Computed values

DFT (LDA) gives the neutral Si vacancy (site 1 of 2) in kyanite (Al2SiO5) (32-atom supercell, elemental reference states) (remark: doubtful: it includes the strain energy of another functional's geometry) a defect formation enthalpy ΔHf of 16.09 eV.
DFT-PBEsol gives a neutral Mg interstitial in Mg3S2Se (I-4m2) (30-atom supercell, elemental reference states) a defect formation enthalpy ΔHf of 2.89 eV.
PET-MAD-S 1.6 (machine-learned potential) predicts that the neutral P vacancy (site 8 of 8) in AlGa4In3P8 (Pm) (32-atom supercell, elemental reference states) has a defect formation enthalpy ΔHf of 3.05 eV.
PET-MAD-S 1.6 (machine-learned potential) gives a neutral Si interstitial in TaSi4C5 (P3m1) (40-atom supercell, elemental reference states) a defect formation enthalpy ΔHf of 4.12 eV.